Computed values

r2SCAN run on Sc₂CoS₄ in Fd3̄m, No. 227 finished: computed bandgap energy = 1.16 eV
HSE06 run on Cu2Au6Al in P42/mnm finished: computed bandgap energy = 0.00 eV
r2SCAN+rVV10 run on Sc2SnO5 in Pbcn finished: computed bandgap energy = 3.86 eV
r2SCAN run on CoBaN in P4₂/mmc, No. 131 finished: computed bandgap energy = 0.00 eV
HSE06 run on RuBiO₄ in P1̄, No. 2 finished: computed bandgap energy = 2.01 eV
HSE06 run on SiS in C2/c, No. 15 finished: computed bandgap energy = 1.67 eV
GW (G₀W₀@r2SCAN) run on K₃TmP₂O₈ in P2₁/m, No. 11 (remark: 4f levels left out) finished: computed bandgap energy = 8.60 eV
r2SCAN+rVV10 run on SnGa₂O₃ in P1̄, No. 2 finished: computed bandgap energy = 0.00 eV
HSE06 run on Al₁₀Ge₂O₁₉ in Cmc2₁, No. 36 finished: computed bandgap energy = 4.16 eV
r2SCAN run on Mg₃BaO₄ in P6₃/mmc, No. 194 finished: computed bandgap energy = 2.65 eV
r2SCAN run on AlPt₂Mn₂Si in P2₁/m, No. 11 finished: computed bandgap energy = 0.00 eV
HSE06 run on AgYO₂ in P6₃/mmc, No. 194 finished: computed bandgap energy = 3.85 eV